DFT results

MS2 predicts that orthorhombic HfSi (No. 65) (at the lattice parameters of TiSi) has an electronic density of states near the Fermi level (within about 0.2 eV) of 0.308 states/eV per atom and a mean carrier speed at the Fermi energy of 7.118 10⁵ m/s.
DFT (LDA) predicts that NiSbTe4 (P2/m) (+0.8% uniaxial strain along [100]) has an electronic density of states near the Fermi level (within about 0.2 eV) of 0.589 states/eV per atom.
DFT-PBE predicts that orthorhombic PdNiGe₂ (No. 31) ((010) in-plane biaxial strain of -1.6%) has an electronic density of states near the Fermi level (within about 0.2 eV) of 0.286 states/eV per atom, a strain energy of 3.435 meV atom⁻¹ and an avg. in-plane stress (+ = tension) of -2.065 GPa.
vdW-DF-cx gives monoclinic HfTaGe₂Si₂ (No. 5) an electronic density of states near the Fermi level (within about 0.2 eV) of 0.273 states/eV per atom.
vdW-DF-cx predicts that HfZrN (Cmmm) has an electronic density of states near the Fermi level (within about 0.2 eV) of 0.462 states/eV per atom.
DFT-PBEsol gives hexagonal ordered Hf₀.₅Zr₀.₅N (No. 187) ((101̄0) in-plane biaxial strain of +2.25%) an electronic density of states near the Fermi level (within about 0.2 eV) of 0.282 states/eV per atom, a strain energy of 20.21 meV atom⁻¹ and an avg. in-plane stress (+ = tension) of 12.14 GPa.
DFT-PBEsol gives BiRuAl2O6 (R3) (on the lattice of BiRuFe2O6) an electronic density of states near the Fermi level (within about 0.2 eV) of 0.454 states/eV per atom, a spin polarization near the Fermi level of -96.86 % and a highest spin magnetic moment among all atomic sites of 0.804 μ_B.
DFT-PBE predicts that monoclinic Ti₂PdPtSi₄ (No. 6) (at the lattice parameters of Ti₂PdNiSi₄) (remark: doubtful) has an electronic density of states near the Fermi level (within about 0.2 eV) of 0.242 states/eV per atom.